Task: estimate the DFT (PBEsol) result for AlMoN2 [P3m1].
Answer: density of states within about 0.2 eV of the Fermi level 0.738 states/eV per atom, mean Fermi velocity 2.351 10⁵ m/s, shear modulus (Hill average) 78.24 GPa, Young's modulus (Hill average) 210.4 GPa, elastic constant C11 304.0 GPa and elastic constant C12 148.6 GPa

Task: estimate the vdW-DF-C09 result for sodium ozonide [P21] (-1% uniaxial strain along [001]).
Answer: density of states within about 0.2 eV of the Fermi level 1.133 states/eV per atom, energy relative to the unstrained cell 0.041 meV/atom and uniaxial stress, positive in tension -0.064 GPa

Q: What does LAK give for Z phase (CrNbN)?
A: The density of states within about 0.2 eV of the Fermi level is 0.365 states/eV per atom.

Q: What does HSEsol+SOC give for CuAg3 [P63/mmc] (on the lattice of Pt3Cu)?
A: The density of states within about 0.2 eV of the Fermi level is 0.265 states/eV per atom.

Q: What does HISS+SOC give for InAgMg2Ba [I4mm]?
A: The density of states within about 0.2 eV of the Fermi level is 0.695 states/eV per atom.

Task: estimate the vdW-DF-cx result for Co6MoTi [P4/mmm].
Answer: density of states within about 0.2 eV of the Fermi level 0.926 states/eV per atom

Task: estimate the HSE12s result for W2P [I4/mcm].
Answer: density of states within about 0.2 eV of the Fermi level 0.552 states/eV per atom

Q: What does HISS give for TiF [R-3m] (at 1.5 GPa)?
A: The density of states within about 0.2 eV of the Fermi level is 0.233 states/eV per atom and the mean Fermi velocity is 1.451 10⁵ m/s.

Task: estimate the DFT-LDA result for 2H-tantalum disulfide [P63/mmc] (+1.5% biaxial strain in the (0001) plane).
Answer: density of states within about 0.2 eV of the Fermi level 0.813 states/eV per atom, energy relative to the unstrained cell 6.682 meV/atom and mean in-plane stress, positive in tension 4.043 GPa

Q: What does MS2 give for Ta2ZrC3 [Immm]?
A: The density of states within about 0.2 eV of the Fermi level is 0.285 states/eV per atom.

Task: estimate the BLYP result for AuNiNb6 [Pm-3].
Answer: density of states within about 0.2 eV of the Fermi level 1.415 states/eV per atom

Q: What does r2SCAN+SOC give for AlCuV [I4mm] (on the lattice of TaCuAl)?
A: The density of states within about 0.2 eV of the Fermi level is 0.616 states/eV per atom and the mean Fermi velocity is 3.108 10⁵ m/s.

Task: estimate the SCAN result for Au2Pd3La [P6/mmm] (on the lattice of SrPd3Au2).
Answer: density of states within about 0.2 eV of the Fermi level 0.377 states/eV per atom

Q: What does TM give for AlZn2Rh [I-4m2]?
A: The density of states within about 0.2 eV of the Fermi level is 0.331 states/eV per atom and the mean Fermi velocity is 5.897 10⁵ m/s.

Task: estimate the DFT (PBEsol) result for Ga5ZnMg2 [Cmmm].
Answer: density of states within about 0.2 eV of the Fermi level 0.371 states/eV per atom

Q: What does vdW-DF3-opt1 give for Au5Sr [F-43m] (remark: doubtful)?
A: The density of states within about 0.2 eV of the Fermi level is 0.348 states/eV per atom.

Task: estimate the DFT (PBEsol) result for SnW3 [Pm-3n].
Answer: density of states within about 0.2 eV of the Fermi level 0.486 states/eV per atom

Q: What does rMS-RPBEl give for Pd5Mg [Cmmm] (-1.2% biaxial strain in the (001) plane)?
A: The density of states within about 0.2 eV of the Fermi level is 0.987 states/eV per atom, the energy relative to the unstrained cell is 2.420 meV/atom and the mean in-plane stress, positive in tension is -2.019 GPa.

Q: What does LAK give for Ti2SiN [R-3m]?
A: The density of states within about 0.2 eV of the Fermi level is 0.670 states/eV per atom and the mean Fermi velocity is 4.105 10⁵ m/s.

Q: What does DFT-LDA give for HfTiInAl [P4mm]?
A: The density of states within about 0.2 eV of the Fermi level is 0.852 states/eV per atom and the mean Fermi velocity is 3.161 10⁵ m/s.

Task: estimate the DFT (PBEsol) result for AlW2C [P63/mmc].
Answer: density of states within about 0.2 eV of the Fermi level 0.618 states/eV per atom

Task: estimate the MS2 result for Zr2MoAu [Fm-3m].
Answer: density of states within about 0.2 eV of the Fermi level 0.792 states/eV per atom and mean Fermi velocity 4.163 10⁵ m/s

Q: What does DFT (PBEsol) give for TaNi [P4/nmm] (on the lattice of TaPd)?
A: The density of states within about 0.2 eV of the Fermi level is 0.599 states/eV per atom, the mean Fermi velocity is 3.991 10⁵ m/s, the Drude plasma energy (mean over directions) is 4.335 eV, the Drude plasma energy (in the basal plane) is 4.689 eV, the Drude plasma energy (along c) is 3.523 eV and the resistivity times mean free path, ρλ (mean over directions) is 11.56 10⁻¹⁶ Ω m².

Task: estimate the HSE06 hybrid DFT result for Al3Cu2 [P-3m1] (+3.6% shear strain between [11-20] and [0001]).
Answer: density of states within about 0.2 eV of the Fermi level 0.218 states/eV per atom, energy relative to the unstrained cell 3.506 meV/atom and shear stress 1.846 GPa

Task: estimate the HSE06 hybrid DFT result for RuMo2 [Cmme] (on the lattice of Mo2Ag).
Answer: density of states within about 0.2 eV of the Fermi level 0.812 states/eV per atom

Q: What does optB88-vdW give for Rh3Sc2Ca [P4/mmm]?
A: The density of states within about 0.2 eV of the Fermi level is 0.380 states/eV per atom.

Q: What does r2SCAN+D3(BJ)-ATM give for PtAu2 [Immm]?
A: The density of states within about 0.2 eV of the Fermi level is 0.368 states/eV per atom, the mean Fermi velocity is 8.495 10⁵ m/s, the Drude plasma energy (mean over directions) is 6.892 eV and the resistivity times mean free path, ρλ (mean over directions) is 9.903 10⁻¹⁶ Ω m².

Q: What does r2SCAN meta-GGA give for YNiCuZn [R3m]?
A: The density of states within about 0.2 eV of the Fermi level is 0.543 states/eV per atom, the mean Fermi velocity is 5.488 10⁵ m/s, the Drude plasma energy (mean over directions) is 5.603 eV, the Drude plasma energy (in the basal plane) is 6.263 eV, the Drude plasma energy (along c) is 3.966 eV and the resistivity times mean free path, ρλ (mean over directions) is 10.00 10⁻¹⁶ Ω m².

Task: estimate the r2SCAN meta-GGA result for AlPd2Ba [Pmmn] (remark: doubtful).
Answer: density of states within about 0.2 eV of the Fermi level 0.377 states/eV per atom

Q: What does HSE06 hybrid DFT give for Sn3Ag2Ca [P6/mmm] (on the lattice of BaAg2Sn3)?
A: The density of states within about 0.2 eV of the Fermi level is 0.277 states/eV per atom.

Task: estimate the MS-B86bl result for AlCoPtTa [P4mm].
Answer: density of states within about 0.2 eV of the Fermi level 0.480 states/eV per atom and mean Fermi velocity 3.752 10⁵ m/s

Q: What does WC give for CoSi [Immm]?
A: The density of states within about 0.2 eV of the Fermi level is 0.550 states/eV per atom and the mean Fermi velocity is 3.044 10⁵ m/s.